DFT results

## gaseous SiBrI2, name: bromodiiodosilyl radical
r2SCAN-D4//ωB97X-D3(BJ) results
adiabatic IP: 7.43 eV